Crystal; Case; Functional; Remark; IR intensity per cell summed over both in-plane directions [km/mol]
α-cristobalite SiO2(101) with a single-silanol density of 4.9 nm⁻²; band of the antisymmetric C-H stretch of CH2 bonded to C and N (2 modes per cell) at the reacting site after the step O-SiMe3* + SiH2(NEt2)2 → O-SiH2(NEt2)* + SiMe3(NEt2) (earlier: SiMe3(NMe2) binds at O-H and loses NMe2 as HNMe2), simulation cell of 1.6 nm²; GGA-PBEsol; "not checked against measurements; the product may have lower forms; rough, from few k-points"; 28